- (111) α-calcium fluoride surface, 15.7-Å-thick slab: r²SCAN+D4 conduction band minimum below the vacuum level 0.86 eV
- indium gallium phosphide In2Ga5P7 [Imm2]: HSE06 calculated largest spacing between adjacent energy levels near the Fermi level 2.027 eV, calculated energy gap between occupied and unoccupied states 2.027 eV
- GeS2 (germanium disulfide) [I-42d]: HSE06@PBE calculated largest spacing between adjacent energy levels near the Fermi level 3.548 eV, calculated energy gap between occupied and unoccupied states 3.548 eV [experiment: GeS2 (amorphous): optical gap 3.2 eV (298 K, approximate)]
- gallium aluminum antimonide GaAlSb2 [P3m1], neutral vacancy on the antimony sublattice (site 2 of 6), vs. pure elements, 36 atoms/cell: PBEsol formation energy E_f 2.59 eV
- bulk Janus 3R-MoSSe: PBE+D3(BJ) electron effective mass 0.59 m_e
- Sn2Ge5Si [P3m1], indium-for-tin substitution (next to 1 Ge and 3 Si), 25% In substitution: r²SCAN calculated energy gap between occupied and unoccupied states 0.000 eV
- LiNb2O5 [P2/m]: BLYP calculated band-gap energy 0.00 eV
- HfZrS2Se2 [P-3m1], neutral vacancy on the sulfur sublattice, supercell of 24 atoms: r²SCAN+D3(BJ) (remark: doubtful: the moment doesn't fit the electron count, so bands are partly filled on this k-mesh) net spin magnetisation per cell 1.875 μ_B, maximum site-projected spin moment 0.271 μ_B
- In6PAs5 [P3m1], neutral vacancy on the indium sublattice (site 1 of 6), supercell of 36 atoms: PBEsol calculated energy gap between occupied and unoccupied states 0.000 eV
- GaAl3PAs3 [Pm], neutral As vacancy (next to 3 Al and 1 Ga), 32-atom cell: PBEsol average outward movement of the atoms coordinating the defect site -0.313 Å, largest host-atom relaxation distance 0.387 Å
- Sr4Se3S [Pm-3m]: PBE low-frequency dielectric constant 12.5
- Hf2SSe2Te [P3m1], neutral vacancy on the selenium sublattice (site 1 of 2), supercell of 24 atoms: revPBE+SOC (remark: doubtful) near-Fermi-level density of states (DOS, window half-width ≈ 0.4 eV) 0.380 states/eV per atom
- Pb2ZrTiO6 (PZT 50/50) [Amm2], (010) surface, 16.0-Å-thick slab: BLYP ionization potential 5.10 eV
- iron palladium silicide FePdSi2 [P2_1], (001) surface, 9.3-Å-thick slab: LDA (remark: doubtful) calculated band-gap energy 0.00 eV
- ThSiS [I4/mmm], oxygen-for-sulfur substitution, 1 out of 10: PBEsol (remark: doubtful) near-Fermi-level density of states (DOS, window half-width ≈ 0.4 eV) 0.221 states/eV per atom
- SrCaO2 [P-6m2], (11-20) surface, 6.8 Å film: rigid-ion Morse (force field) surface energy per unit area 1.12 J/m²
- SnSi3O8 [C2/m]: PBEsol formation enthalpy -2.47 eV per atom
- Ge7Si5 [P3m1], bismuth-for-silicon substitution (site 4 of 5), 1 out of 15: HSE03 (remark: doubtful) net spin magnetisation per cell 0.990 μ_B
- CdMnTe2 [P-3m1], (11-20) surface, 6.1 Å film: LDA ⟨dNN⟩ 2.675 Å, slab thickness d between the centres of the outermost atoms 4.485 Å, shortest interatomic distance 2.618 Å
- MoP (molybdenum phosphide) [P3m1], neutral vacancy on the phosphorus sublattice, supercell of 36 atoms: r²SCAN+rVV10 near-Fermi-level density of states (DOS, window half-width ≈ 0.4 eV) 0.486 states/eV per atom
- (10-10) Sn3SeTe2 surface [P-3m1], 15.1-Å-thick slab: r²SCAN calculated smallest valence-to-conduction band gap at the same k-point 0.229 eV
- Hf2Zr3S10 [C2/m], sheet, 2 layers: PBE+D3(BJ) conduction band minimum below the vacuum level 5.32 eV
- AlIn2GaPAs3 [Pm]: RPBE+D3 (remark: doubtful: it includes the strain energy of another functional's geometry) formation enthalpy -0.34 eV per atom
- indium gallium phosphide In2GaP3 [P3m1], (11-20) surface, 4.1-Å-thick slab: PBEsol ⟨dNN⟩ 2.389 Å, slab thickness d between the centres of the outermost atoms 2.657 Å, shortest interatomic distance 2.286 Å